{"compound": "Hf2SnS6", "space_group": "P-31m", "system": "sheet, 2 layers", "method": "r2SCAN+D3(BJ)", "orientationally averaged effective hole mass (harmonic average) [m_0]": 0.330}
{"compound": "ordered MoS1.25Se0.5Te0.25", "space_group": "Pm", "method": "r2SCAN+D3(BJ)", "orientationally averaged effective hole mass (harmonic average) [m_0]": 0.882}
{"compound": "Al3In3P2As3Sb", "space_group": "Pmm2", "method": "SCAN+rVV10", "orientationally averaged effective hole mass (harmonic average) [m_0]": 0.293, "formation energy referenced to the Pmm2 phases of In6P2As3Sb and Al6P2As3Sb [meV per atom]": 15.25}
{"compound": "GaAl2PSb2", "space_group": "Cm", "method": "r2SCAN-L", "orientationally averaged effective hole mass (harmonic average) [m_0]": 0.207}
{"compound": "HgZn4S2Te3", "space_group": "Cm", "method": "r²SCAN", "remark": "doubtful", "orientationally averaged effective hole mass (harmonic average) [m_0]": 0.492}
{"compound": "HfTi2SiO8", "space_group": "Cmm2", "method": "PBEsol", "orientationally averaged effective hole mass (harmonic average) [m_0]": 2.235}
{"compound": "ordered Sn1.5Si1.5N4", "space_group": "Pm", "method": "MS2", "remark": "doubtful", "orientationally averaged effective hole mass (harmonic average) [m_0]": 2.099}
{"compound": "Mg5ZnGe3O12", "space_group": "P1", "method": "r²SCAN", "remark": "doubtful", "orientationally averaged effective hole mass (harmonic average) [m_0]": 5.615}